r2SCAN shifted to the HSE06 gap+SOC predicts that BiPCl (C2/m) has a refractive index at long wavelengths of 3.28, an electronic permittivity of 10.8, a refractive index at 589 nm of 4.05, a birefringence at long wavelengths of 0.592, a birefringence at 589 nm of 1.093 and an onset of direct absorption at 1 per μm of 1.15 eV.
r2SCAN+U shifted to the HSE06 gap gives Sr2TiF7 (P21/c) a refractive index at long wavelengths of 1.53, an electronic permittivity of 2.35, a refractive index at 589 nm of 1.54, a birefringence at long wavelengths of 0.005, a birefringence at 589 nm of 0.005 and a Abbe number of 77.